Crystal, System, Method, Remark, Result
Si–N bond cleavage in Si(CH₃)(NH₂)₂-NHSiH₃ (a cluster model of SiCN) by HF₂⁻ in aqueous solution, "3 extra explicit H2O, [etchant] = 1 M, associative pathway", ωB97M-V/SMD//B3LYP-D4, "this method missed its lab check; probably overstates the barrier, as another protonated group would leave first; ωB97M-V's Si-N barriers are far below those from measured etch rates", Gibbs energy of activation at 25 °C taken as the largest increase from the reactants or any preceding minimum 78.6 kJ mol⁻¹; log10(k_Eyring/s⁻¹) per bond at 25 °C with 1 mol/L etchant -1.0; base-10 logarithm of the second-order rate constant per bond in L/(mol·s) from the Eyring equation at 25 °C and infinite dilution 3.6
Si-H cleavage by H2O(l) in SiH(SiH₃)₂-H (cluster model for Si), "+2 explicit H2O, pure H2O, direct, no adduct", ωB97M-V/SMD//B3LYP-D4, this method missed its lab check, Gibbs energy of activation at 25 °C taken as the largest increase from the reactants or any preceding minimum 145.8 kJ mol⁻¹; per-bond log10 TST rate (rate in s⁻¹) in water alone at T = 25 °C -12.8
"hydrolytic Si–Si scission of SiH₂(OH)-Si(GeH₃)₃, a cluster model for SiGe, in water", "+3 explicit H2O, pure H2O, direct, no adduct", PBE0-D3(BJ)/SMD//B3LYP-D4, this method missed its lab check, Gibbs energy of activation at 25 °C taken as the largest increase from the reactants or any preceding minimum 83.0 kJ mol⁻¹; per-bond log10 TST rate (rate in s⁻¹) in water alone at T = 25 °C -1.7
splitting of the Si(OH)F-Si bond by F⁻ at a (100)-type edge atom of a water-solvated ten-atom silicon cage with dangling bonds saturated by hydrogen, "3 extra explicit H2O, [etchant] = 1 M, associative pathway", LC-ωPBE-D3(BJ)/SMD//B3LYP-D4, this method missed its lab check, Gibbs energy of activation at 25 °C taken as the largest increase from the reactants or any preceding minimum 51.4 kJ mol⁻¹; log10(k_Eyring/s⁻¹) per bond at 25 °C with 1 mol/L etchant 3.8
"Si(NH₂)₂(OH)-NHSiH₃ + 2 HF reaction in water (Si–N cleavage, silicon nitride cluster model)", "reactants plus 3 explicit H2O, preformed etchant complex conc. 1 M, associative mechanism", PBE0-D3(BJ)/SMD//B3LYP-D4, "this method missed its lab check; probably overstates the barrier, as another protonated group would leave first; ωB97M-V's Si-N barriers are far below those from measured etch rates", Gibbs energy of activation at 25 °C taken as the largest increase from the reactants or any preceding minimum 49.5 kJ mol⁻¹; lg(k/s⁻¹) per bond from Eyring theory at 25 °C and c(preassociated etchant) = 1 mol/L 4.1
Si–Sn bond cleavage in SiH₂(OH)-SnH₃ (a cluster model of SiGeSn) by HF₂⁻ in aqueous solution, "3 more waters included explicitly, 1 mol dm⁻³ etchant, proceeds directly with no adduct", ωB97M-V/SMD//B3LYP-D4, this method missed its lab check, Gibbs energy of activation at 25 °C taken as the largest increase from the reactants or any preceding minimum 57.5 kJ mol⁻¹; log10(k_Eyring/s⁻¹) per bond at 25 °C with 1 mol/L etchant 2.7; base-10 logarithm of the second-order rate constant per bond in L/(mol·s) from the Eyring equation at 25 °C and infinite dilution 2.7
"aqueous etch step in which water, assisted by H₃PO₄, cleaves the Si-Si bond of the Si cluster model SiH(SiH₃)₂-SiH₃", "3 extra explicit H2O, [etchant] = 1 M, associative pathway", r2SCAN-D4/SMD//B3LYP-D4, this method missed its lab check, Gibbs energy of activation at 25 °C taken as the largest increase from the reactants or any preceding minimum 158.9 kJ mol⁻¹; log10(k_Eyring/s⁻¹) per bond at 25 °C with 1 mol/L etchant -15.0
"aqueous cleavage of the In-O bond of In(OH)2(H2O)-OZn(OH)(H2O)2 (a cluster model of an oxide of In, Ga, Zn or Sn, such as IGZO or ITO) by HF", "3 additional explicit waters, etchant concentration 1 mol/L, via initial coordination of the entering group to the metal", r2SCAN-D4/SMD//B3LYP-D4, "this method missed its lab check; the metal has fewer neighbors than in many solids, so may react far more easily than its film; the metal may hold too few waters; ωB97M-V's barriers on metals are below measured ones; forms with a further bridge, which can be much lower, were left out", Gibbs energy of activation at 25 °C taken as the largest increase from the reactants or any preceding minimum 44.7 kJ mol⁻¹; log10(k_Eyring/s⁻¹) per bond at 25 °C with 1 mol/L etchant 5.0
the aqueous oxidation of the Si-H bond of Si(GeH3)(SiH3)(OH)-H (a cluster model of SiGe) by peracetic acid, "3 further explicit waters, etchant at 1 mol/L, a second alternative to the lowest path found, one-step oxidation", LC-ωPBE-D3(BJ)/SMD//B3LYP-D4, this method missed its lab check, Gibbs energy of activation at 25 °C taken as the largest increase from the reactants or any preceding minimum 150.4 kJ mol⁻¹
"cleavage of the Si–C bond in SiF₃-CH₃, a molecular model of low-k organosilicate glass, by the F⁻ ion in water", "4 extra explicit H2O, [etchant] = 1 M, associative pathway", ωB97M-V/SMD//B3LYP-D4, this method missed its lab check, Gibbs energy of activation at 25 °C taken as the largest increase from the reactants or any preceding minimum 121.6 kJ mol⁻¹; log10(k_Eyring/s⁻¹) per bond at 25 °C with 1 mol/L etchant -8.5; base-10 logarithm of the second-order rate constant per bond in L/(mol·s) from the Eyring equation at 25 °C and infinite dilution -7.7
oxidation of the Si–H bond in the silicon cluster model Si(SiH₃)₂F–H by aqueous H₂O₂, "explicit solvation by 3 extra waters, 1 molar etchant, oxidation in more than one elementary step", PBE0-D3(BJ)/SMD//B3LYP-D4, this method missed its lab check, Gibbs energy of activation at 25 °C taken as the largest increase from the reactants or any preceding minimum 93.0 kJ mol⁻¹; log10(k_Eyring/s⁻¹) per bond at 25 °C with 1 mol/L etchant -3.5
the aqueous cleavage of the Si-F bond of Si(OSiH3)(OH)2-F (a cluster model of fluorinated SiO2) by OH⁻, "3 further explicit waters, etchant at 1 mol/L, an alternative to the lowest path found, associative path", DLPNO-CCSD(T)/CBS//B3LYP-D4 plus ωB97M-V/SMD solvation, this method missed its lab check, Gibbs energy of activation at 25 °C taken as the largest increase from the reactants or any preceding minimum 65.3 kJ mol⁻¹
"Ga–O bond scission in Ga(OH)₂(H₂O)–OIn(OH)₂(H₂O) (cluster model of In-, Ga-, Zn- or Sn-based oxides like IGZO or ITO) by HF in water", "3 additional explicit waters, etchant concentration 1 mol/L, via initial coordination of the entering group to the metal", ωB97M-V/SMD//B3LYP-D4, "this method missed its lab check; the metal has fewer neighbors than in many solids, so may react far more easily than its film; the metal may hold too few waters; ωB97M-V's barriers on metals are below measured ones; forms with a further bridge, which can be much lower, were left out", Gibbs energy of activation at 25 °C taken as the largest increase from the reactants or any preceding minimum 27.1 kJ mol⁻¹; log10(k_Eyring/s⁻¹) per bond at 25 °C with 1 mol/L etchant 8.0
aqueous cleavage of the Si-Cl bond of Si(OSiH3)(OH)2-Cl (a cluster model of SiO2 with leftover Cl) by F⁻, "3 extra explicit H2O, [etchant] = 1 M, associative pathway", ωB97M-V/C-PCM//B3LYP-D4, this method missed its lab check, Gibbs energy of activation at 25 °C taken as the largest increase from the reactants or any preceding minimum 17.0 kJ mol⁻¹; log10(k_Eyring/s⁻¹) per bond at 25 °C with 1 mol/L etchant 9.8
oxidative attack by peroxyacetic acid on the Si–H bond of SiHF₂-H in aqueous medium, "explicit solvation by 3 extra waters, 1 molar etchant, oxidation in more than one elementary step", ωB97M-V/C-PCM//B3LYP-D4, this method missed its lab check, Gibbs energy of activation at 25 °C taken as the largest increase from the reactants or any preceding minimum 88.8 kJ mol⁻¹; log10(k_Eyring/s⁻¹) per bond at 25 °C with 1 mol/L etchant -2.8
"aqueous cleavage of the Zn-O bond of Zn(OH)(H2O)2-OIn(OH)2(H2O) (a cluster model of an oxide of In, Ga, Zn or Sn, such as IGZO or ITO) by H2O2 (keeping its O-O bond)", "3 additional explicit waters, etchant concentration 1 mol/L, via initial coordination of the entering group to the metal", r2SCAN-D4/SMD//B3LYP-D4, "this method missed its lab check; the metal has fewer neighbors than in many solids, so may react far more easily than its film; the metal may hold too few waters; ωB97M-V's barriers on metals are below measured ones; forms with a further bridge, which can be much lower, were left out", Gibbs energy of activation at 25 °C taken as the largest increase from the reactants or any preceding minimum 30.0 kJ mol⁻¹; log10(k_Eyring/s⁻¹) per bond at 25 °C with 1 mol/L etchant 7.5
"Si–C scission (cluster: SiF₃-CH₃, model for: low-k OSG, etchant: aq. OH⁻)", "1 further explicit water, etchant at 1 mol/L, associative path", ωB97M-V/SMD//B3LYP-D4, "this method missed its lab check; with so few waters the separated reactants lie too high, so the etchant seems too reactive", Gibbs energy of activation at 25 °C taken as the largest increase from the reactants or any preceding minimum 144.3 kJ mol⁻¹; log10(k_Eyring/s⁻¹) per bond at 25 °C with 1 mol/L etchant -12.5; base-10 logarithm of the second-order rate constant per bond in L/(mol·s) from the Eyring equation at 25 °C and infinite dilution 0.5
cleavage of the Si-N bond in Si(NH₂)₂F-NHSiH₃ (a Si3N4 model cluster) by aqueous F⁻, "3 extra explicit H2O, [etchant] = 1 M, associative pathway", r2SCAN-D4/SMD//B3LYP-D4, this method missed its lab check; ωB97M-V's Si-N barriers are far below those from measured etch rates, Gibbs energy of activation at 25 °C taken as the largest increase from the reactants or any preceding minimum 69.0 kJ mol⁻¹; log10(k_Eyring/s⁻¹) per bond at 25 °C with 1 mol/L etchant 0.7
"aqueous cleavage of the Ge-Ge bond of Ge(OH)2-Ge on an edge of a ten-atom cage cut from germanium and capped with H, as on a (100) face (a cluster model of germanium) by HF", "3 extra explicit H2O, [etchant] = 1 M, associative pathway", LC-ωPBE-D3(BJ)/SMD//B3LYP-D4, this method missed its lab check; ωB97M-V's barriers for Ge and SiGe are far above those from measured etch rates, Gibbs energy of activation at 25 °C taken as the largest increase from the reactants or any preceding minimum 148.0 kJ mol⁻¹; log10(k_Eyring/s⁻¹) per bond at 25 °C with 1 mol/L etchant -13.1
"the aqueous cleavage of the Si-H bond of Si-H at a corner of a ten-atom cage cut from silicon and capped with H, as on a (111) face (a cluster model of silicon) by OH⁻", "3 further explicit waters, etchant at 1 mol/L, associative path", LC-ωPBE-D3(BJ)/SMD//B3LYP-D4, this method missed its lab check, Gibbs energy of activation at 25 °C taken as the largest increase from the reactants or any preceding minimum 107.8 kJ mol⁻¹; log10(k_Eyring/s⁻¹) per bond at 25 °C with 1 mol/L etchant -6.1
aqueous cleavage of the Hf-O bond of Hf(OH)3-OTi(OH)3 (a cluster model of doped or mixed HfO2) by HF, "3 additional explicit waters, etchant concentration 1 mol/L, via initial coordination of the entering group to the metal", LC-ωPBE-D3(BJ)/SMD//B3LYP-D4, "this method missed its lab check; the metal has fewer neighbors than in many solids, so may react far more easily than its film; the metal may hold too few waters; ωB97M-V's barriers on metals are below measured ones; forms with a further bridge, which can be much lower, were left out", Gibbs energy of activation at 25 °C taken as the largest increase from the reactants or any preceding minimum 69.7 kJ mol⁻¹; log10(k_Eyring/s⁻¹) per bond at 25 °C with 1 mol/L etchant 0.6
aqueous oxidation of the Si-Si bond of Si(SiH3)F2-SiH3 (a cluster model of silicon) by peracetic acid with HF, "3 additional explicit water molecules, 1 M preassociated etchant, stepwise oxidation", LC-ωPBE-D3(BJ)/SMD//B3LYP-D4, this method missed its lab check, Gibbs energy of activation at 25 °C taken as the largest increase from the reactants or any preceding minimum 71.5 kJ mol⁻¹; lg(k/s⁻¹) per bond from Eyring theory at 25 °C and c(preassociated etchant) = 1 mol/L 0.3
hydrolytic Si–O bond scission in water for the SiH₂(OH)–OSiH₃ cluster model of hydrogen silsesquioxane (HSQ), "+3 explicit H2O, pure H2O, associative, not the lowest path found", PBE0-D3(BJ)/SMD//B3LYP-D4, this method missed its lab check; the vibrations don't confirm a saddle, Gibbs energy of activation at 25 °C taken as the largest increase from the reactants or any preceding minimum 77.4 kJ mol⁻¹
F⁻-induced Si-O bond rupture with NH₄⁺ present in the Si(OH)F₂-OSiH₃ cluster model of SiO₂ in aqueous media, "reactants plus 3 explicit H2O, preformed etchant complex conc. 1 M, associative mechanism", PBE0-D3(BJ)/SMD//B3LYP-D4, this method missed its lab check, Gibbs energy of activation at 25 °C taken as the largest increase from the reactants or any preceding minimum 58.6 kJ mol⁻¹; lg(k/s⁻¹) per bond from Eyring theory at 25 °C and c(preassociated etchant) = 1 mol/L 2.5